SiO$_2$ on (001) silicon (model 2), Si atom (bonded to 2 O at 1.61 to 1.62 Å and 2 Si at 2.42 to 2.45 Å; 0.6 Å from the defect's centre; 1.3 Å into the Si from the interface) at a regular Si-Si bond with added Cl (charge -1; 1.1 Å into the Si from the interface) in a stack
functional: r2SCAN ΔSCF on HSE06 geometries
remark: atoms' shifts narrowly missed their lab check; one small model of the interface; the passivant doesn't stay bonded at the defect; the frozen core made Si's shifts 12% too large in test molecules
ΔBE (Si 2p, same atom, with defect minus without): -0.40 eV

heterostructure of SiO$_2$ on 4H-SiC with (11$\bar{2}$0) substrate orientation, Si atom (bonded to 4 O at 1.58 to 1.62 Å; 3.8 Å from the defect's centre; 3.3 Å into the amorphous SiO2 from the interface) at interstitial C (charge +2; 3.9 Å into the amorphous SiO2 from the interface) in a stack
functional: HSE06 ΔSCF
remark: atoms' shifts narrowly missed their lab check; one small model of the interface; includes a wider rearrangement of the stack; not converged with the cell's size; the frozen core made Si's shifts 12% too large in test molecules
ΔBE (Si 2p, same atom, with defect minus without): 0.18 eV

silicon, O$_{i}$ defect, charge 0, atom: Si with 4 Si at 2.32 to 2.36 Å, 3.0 Å from the defect
functional: HSE06 ΔSCF on r2SCAN geometries
remark: such values missed their lab check; one k-point can split like atoms by about 0.3 eV; the frozen core may make Si's shifts 10 to 20% too large
Si 2p core-level shift relative to the perfect crystal: -0.18 eV

alpha-quartz silica, (C$_{Si}$–F$_{O}$) defect complex, charge -1, atom: Si with 1 F at 1.66 Å, 3 O at 1.66 to 1.74 Å and 1 C at 2.15 Å, 1.1 Å from the defect
functional: HSE06 ΔSCF on r2SCAN geometries
remark: such values missed their lab check; the frozen core may make Si's shifts 10 to 20% too large
Si 2p core-level shift relative to the perfect crystal: -1.22 eV